beta-Ga2O3 (010) (clean surface), surface Ga atom (bonded to 3 O, and to As of the adsorbate; level with the adsorbate-free surface's top heavy atom; one of 2 alike) beside reacted AsH3 (split into AsH2 (on Ga) and H (on O)), adsorbed at a surface density of 0.73 × 10¹⁴ per cm² by PBEsol ΔSCF on r2SCAN+rVV10 geometries (remark: its lab check passed, but had no case like this; the surface is metastable, as it has a lower form; other products may be lower) → E_B(Ga 2p3/2) − E_B(substrate Ga 2p3/2) -0.18 eV
clean GaN(10-10) surface, surface Ga atom (bonded to 3 N, and to F of the adsorbate; 0.1 Å below the adsorbate-free surface's top heavy atom; Ga-N 1.83 to 1.93 Å, Ga-adsorbate F 2.04 Å) beside intact adsorbed SiF4, adsorbed at a surface density of 1.01 × 10¹⁴ per cm² by HSE06 ΔSCF on r2SCAN+rVV10 geometries (remark: its lab check passed, but had no case like this; partly dissociated, with a bond stretched by over 18%) → E_B(Ga 2p3/2) − E_B(substrate Ga 2p3/2) 0.65 eV